Computed values

GGA-PBEsol run on orthorhombic NbRu4Al3 (Cmmm) (remark: doubtful) finished: DOS near EF (about ±0.4 eV) = 0.547 states/eV per atom
TM run on CrTaN2 (Cm) finished: DOS near EF (about ±0.4 eV) = 0.180 states/eV per atom, max. atomic spin moment ms = 2.437 μ_B
LDA run on tetragonal TiV3W8 (P-4m2) finished: DOS near EF (about ±0.4 eV) = 1.158 states/eV per atom, spin polarization near EF = 6.69 %, max. atomic spin moment ms = 0.341 μ_B
r2SCAN-L run on orthorhombic SrPbCuO2F2 (Cmcm) finished: DOS near EF (about ±0.4 eV) = 0.190 states/eV per atom
r²SCAN run on orthorhombic BaSrPdAg3Ga4 (I212121), uniaxial [001] strain of +4.5% finished: DOS near EF (about ±0.4 eV) = 0.502 states/eV per atom, total energy per atom referenced to zero strain = 3.233 meV atom⁻¹, uniaxial stress (+ tensile, − compressive) = 1.300 GPa
r2SCAN+D3(BJ) run on tetragonal Ca3Fe2O5Br2 (I4/mmm) finished: DOS near EF (about ±0.4 eV) = 0.190 states/eV per atom, spin polarization near EF = -55.51 %, max. atomic spin moment ms = 3.942 μ_B
HSE run on orthorhombic Ba5ZnCd5 (Amm2), ε_biax = +2% in the (001) plane, all other strains zero finished: DOS near EF (about ±0.4 eV) = 0.807 states/eV per atom, total energy per atom referenced to zero strain = 4.359 meV atom⁻¹, half-trace of the in-plane stress tensor (compression negative) = 0.888 GPa
TM run on trigonal Hf3Ta2WN6 (P3m1) finished: DOS near EF (about ±0.4 eV) = 0.320 states/eV per atom
r²SCAN run on trigonal Fe2Co9Pd (P3m1), +2% strain along [0001], no Poisson relaxation finished: DOS near EF (about ±0.4 eV) = 0.778 states/eV per atom, spin polarization near EF = -66.10 %, max. atomic spin moment ms = 2.866 μ_B
vdW-DF-cx run on tetragonal Zr4CoNi3Ge4 (I-42m) finished: DOS near EF (about ±0.4 eV) = 0.716 states/eV per atom
HSE run on Ca5Ir3S12 (P-62m), +1.6% uniaxial strain along [1-100] finished: DOS near EF (about ±0.4 eV) = 0.402 states/eV per atom
HSE run on YRu3AlSn (P63/mmc), +3.6% biaxial strain in the (0001) plane finished: DOS near EF (about ±0.4 eV) = 0.642 states/eV per atom